Calculated properties

crystal; case; functional; remark; result
amorphous In-Ga-Zn oxide (In:Ga:Zn = 4:1:1); "O atom (bonded to 2 In and 2 Ga; to 1 In and 2 Ga without the defect; 2.67 Å from the defect) at an O vacancy holding two H (charge 0; as two H on metals; the missing O was bonded to 3 In and 1 Ga; nearest metals In at 2.2 Å, In at 2.2 Å, In at 2.2 Å, Ga at 2.3 Å and In at 3.1 Å)"; HSE06 on r2SCAN geometries; "such values missed their lab check; a learned potential made the glass"; ¹⁷O quadrupole coupling constant (C_Q) 2.57 MHz
amorphous InGaZnO4; O atom (bonded to 1 In, 1 Ga and 2 Zn at 1.98 to 2.28 Å), defect-free, quenched sample 2; LAK on r2SCAN geometries; "such values missed their lab check; a learned potential made the glass"; ¹⁷O quadrupole coupling constant (C_Q) -2.61 MHz
amorphous mixed oxide of indium, gallium and zinc in the atomic proportions 2:1:1; "O atom (bonded to 3 In; 3.81 Å from the defect) at an O vacancy holding one H (charge -1; as H on metal; the missing O was bonded to 3 In and 1 Zn; nearest metals In at 2.0 Å, In at 2.1 Å, Zn at 2.3 Å, In at 2.5 Å and Zn at 3.3 Å)"; r2SCAN meta-GGA; "such values missed their lab check; a learned potential made the glass; it may ionize in a larger cell; metals trap two of the electrons, and in HSE06 such forms are almost never as stable as charge +1; includes a lasting rearrangement of the glass"; "¹⁷O quadrupole coupling constant (C_Q) 3.63 MHz; quadrupolar asymmetry parameter η_Q 0.56"
amorphous mixed oxide of indium, gallium and zinc in the atomic proportions 5:1:6; O atom (bonded to 2 Ga and 2 Zn at 1.83 to 2.49 Å), pristine structure from quench run 3; LAK on r2SCAN geometries; "such values missed their lab check; a learned potential made the glass"; ¹⁷O quadrupole coupling constant (C_Q) 4.47 MHz
amorphous In-Ga-Zn oxide (In:Ga:Zn = 1:3:2); "O atom (bonded to 1 In, 1 Ga and 1 Zn; 3.66 Å from the defect) at an O vacancy holding one H (charge -1; as H on metal; the missing O was bonded to 1 In and 2 Ga; nearest metals Ga at 1.8 Å, Ga at 2.0 Å, Ga at 2.8 Å, In at 3.0 Å and Zn at 3.3 Å)"; HSE06 on r2SCAN geometries; "such values missed their lab check; a learned potential made the glass; metals trap two of the electrons, and in HSE06 such forms are almost never as stable as charge +1; includes a lasting rearrangement of the glass"; ¹⁷O quadrupole coupling constant (C_Q) 5.23 MHz
amorphous mixed oxide of indium, gallium and zinc in the atomic proportions 4:2:3; "O atom (bonded to 1 In and 2 Ga; to 2 In and 1 Ga without the defect; 3.26 Å from the defect) at an O vacancy holding one H (charge +1; as H on metal; the missing O was bonded to 2 In and 1 Ga; nearest metals Ga at 1.6 Å, In at 2.1 Å, In at 2.9 Å, In at 3.1 Å and Ga at 3.2 Å)"; r2SCAN meta-GGA; "such values missed their lab check; a learned potential made the glass"; "¹⁷O quadrupole coupling constant (C_Q) 4.72 MHz; quadrupolar asymmetry parameter η_Q 0.13"
amorphous Ga-Zn-O with Ga:Zn = 1:1; "O atom (bonded to 3 Ga and 1 Zn; to 3 Ga without the defect; 3.33 Å from the defect) at an O vacancy holding one H (charge -1; as H on metal; the missing O was bonded to 3 Ga; nearest metals Ga at 1.8 Å, Ga at 1.9 Å, Ga at 2.3 Å, Zn at 3.1 Å and Zn at 3.2 Å)"; LAK on r2SCAN geometries; "such values missed their lab check; a learned potential made the glass; metals trap two of the electrons, and in HSE06 such forms are almost never as stable as charge +1"; ¹⁷O quadrupole coupling constant (C_Q) -2.44 MHz
amorphous mixed oxide of indium, gallium and zinc in the atomic proportions 3:1:1; O atom (bonded to 3 In and 1 Zn at 2.00 to 2.53 Å), pristine structure from quench run 4; r2SCAN meta-GGA; "such values missed their lab check; a learned potential made the glass"; "¹⁷O quadrupole coupling constant (C_Q) -2.15 MHz; quadrupolar asymmetry parameter η_Q 0.83"
amorphous In-Ga-O with In:Ga = 3:1; O atom (bonded to 2 In and 1 Ga at 1.85 to 2.20 Å), pristine structure from quench run 3; HSE06 on r2SCAN geometries; "such values missed their lab check; a learned potential made the glass"; ¹⁷O quadrupole coupling constant (C_Q) 5.03 MHz
amorphous mixed oxide of indium, gallium and zinc in the atomic proportions 5:1:3; "O atom (bonded to 3 In and 1 Zn; 3.22 Å from the defect) at interstitial H (charge +1; as a hydroxyl; nearest metals Zn at 2.3 Å, In at 2.6 Å, In at 2.7 Å, In at 2.8 Å and In at 2.9 Å)"; HSE06 on r2SCAN geometries; "such values missed their lab check; a learned potential made the glass"; ¹⁷O quadrupole coupling constant (C_Q) 3.35 MHz
amorphous In-Ga-Zn oxide (In:Ga:Zn = 3:1:2); "O atom (bonded to 2 In and 1 Zn; 3.21 Å from the defect) at an O vacancy holding one H (charge +1; as H on metal; the missing O was bonded to 3 In; nearest metals In at 2.0 Å, In at 2.0 Å, In at 2.2 Å, Ga at 3.5 Å and Zn at 3.7 Å)"; LAK on r2SCAN geometries; "such values missed their lab check; a learned potential made the glass"; ¹⁷O quadrupole coupling constant (C_Q) 2.87 MHz
a-Ga2O3; O atom (bonded to 3 Ga at 1.88 to 1.93 Å), pristine structure from quench run 3; r2SCAN with semicore states; "such values missed their lab check; a learned potential made the glass"; ¹⁷O quadrupole coupling constant (C_Q) 5.35 MHz
amorphous In-Ga-Zn oxide (In:Ga:Zn = 2:2:1); "O atom (bonded to 4 In; to 3 In without the defect; 2.59 Å from the defect) at interstitial H (charge -1; as H on metal; nearest metals In at 1.8 Å, In at 2.0 Å, Ga at 2.8 Å, In at 3.1 Å and Zn at 3.2 Å)"; r2SCAN meta-GGA; "such values missed their lab check; a learned potential made the glass; usually not the lowest form at this charge"; "¹⁷O quadrupole coupling constant (C_Q) 2.16 MHz; quadrupolar asymmetry parameter η_Q 0.61"
amorphous In-Ga-Zn oxide (In:Ga:Zn = 1:1:2); "O atom (bonded to 1 In and 3 Zn; 3.83 Å from the defect) at an O vacancy (charge +2; the missing O was bonded to 1 In and 3 Zn; nearest metals Zn at 2.0 Å, Zn at 2.0 Å, Zn at 2.3 Å, In at 2.4 Å and In at 3.3 Å)"; HSE06 on r2SCAN geometries; "such values missed their lab check; a learned potential made the glass; includes a lasting rearrangement of the glass"; ¹⁷O quadrupole coupling constant (C_Q) 2.25 MHz
amorphous In-Zn-O with In:Zn = 1:3; "O atom (bonded to 1 In and 3 Zn; 2.70 Å from the defect) at interstitial H (charge -1; as a hydroxyl; nearest metals In at 2.3 Å, Zn at 2.4 Å, Zn at 2.6 Å, In at 2.7 Å and Zn at 2.7 Å)"; LAK on r2SCAN geometries; "such values missed their lab check; a learned potential made the glass; it may ionize in a larger cell; metals trap two of the electrons, and in HSE06 such forms are almost never as stable as charge +1"; ¹⁷O quadrupole coupling constant (C_Q) -1.63 MHz
amorphous In-Ga oxide (In:Ga = 1:5); "O atom (bonded to 1 In and 2 Ga; 3.72 Å from the defect) at an O vacancy (charge 0; the missing O was bonded to 3 Ga; nearest metals Ga at 1.4 Å, Ga at 1.5 Å, Ga at 2.3 Å, Ga at 2.7 Å and Ga at 3.4 Å)"; LAK on r2SCAN geometries; "such values missed their lab check; a learned potential made the glass; includes a lasting rearrangement of the glass"; ¹⁷O quadrupole coupling constant (C_Q) 4.44 MHz